Calculated properties

Crystal, Case, Method, Remark, Result
amorphous In-Ga mixed oxide with a molar In-to-Ga ratio of 1:5, "Ga atom (bonded to 4 O; 3.04 Å from the defect) at an O vacancy (charge 0; the missing O was bonded to 1 In and 2 Ga; nearest metals Ga at 1.6 Å, Ga at 2.1 Å, In at 2.2 Å, Ga at 3.0 Å and Ga at 3.3 Å)", LAK on r²SCAN geometries, such values missed their lab check; a learned potential made the glass, ⁷¹Ga quadrupolar coupling constant C_Q -15.6 MHz
"In-Ga-Zn oxide (amorphous, 1:4:1 metal atomic ratio)", "Ga atom (bonded to 5 O; 3.66 Å from the defect) at interstitial H (charge +1; as a hydroxyl; nearest metals Ga at 2.4 Å, Ga at 2.4 Å, Ga at 2.7 Å, In at 3.1 Å and Ga at 3.1 Å)", LAK on r²SCAN geometries, such values missed their lab check; a learned potential made the glass, ⁷¹Ga quadrupolar coupling constant C_Q 19.5 MHz
amorphous Ga-Zn oxide (Ga:Zn = 5:1), "Ga atom (with a share of the trapped electrons; neighbours O at 1.86, 1.87 and 1.94 Å; nearest metal Ga at 2.41 Å; 3.94 Å from the defect) at interstitial H (charge -1; as a hydroxyl; nearest metals Ga at 2.4 Å, Ga at 2.5 Å, Ga at 2.6 Å, Ga at 3.1 Å and Ga at 3.2 Å)", r2SCAN, such values missed their lab check; a learned potential made the glass; metals trap two of the electrons; includes a lasting rearrangement of the glass, ⁷¹Ga quadrupolar coupling constant C_Q -18.1 MHz; EFG asymmetry parameter η 0.33
glassy Ga2O3, "Ga atom (bonded to 5 O; to 6 O without the defect; 2.92 Å from the defect) at interstitial H (charge -1; as a hydroxyl; nearest metals Ga at 2.3 Å, Ga at 2.3 Å, Ga at 2.4 Å, Ga at 2.5 Å and Ga at 2.9 Å)", HSE06 on r²SCAN geometries, such values missed their lab check; a learned potential made the glass; metals trap two of the electrons; includes a lasting rearrangement of the glass, ⁷¹Ga quadrupolar coupling constant C_Q -6.9 MHz
amorphous Ga-Zn oxide (Ga:Zn = 2:1), "Ga atom (bonded to 4 O; 3.39 Å from the defect) at an O vacancy holding two H (charge +2; as one H on metal and a hydroxyl; the missing O was bonded to 2 Ga and 1 Zn; nearest metals Ga at 1.8 Å, Ga at 1.9 Å, Zn at 3.2 Å, Ga at 3.4 Å and Ga at 3.5 Å)", LAK on r²SCAN geometries, such values missed their lab check; a learned potential made the glass, ⁷¹Ga quadrupolar coupling constant C_Q 29.3 MHz
amorphous In-Ga mixed oxide with a molar In-to-Ga ratio of 1:2, "Ga atom (bonded to 5 O at 1.87 to 2.34 Å), sample 5, generated by quenching, no defect introduced", r2SCAN, such values missed their lab check; a learned potential made the glass, ⁷¹Ga quadrupolar coupling constant C_Q -13.2 MHz; EFG asymmetry parameter η 0.76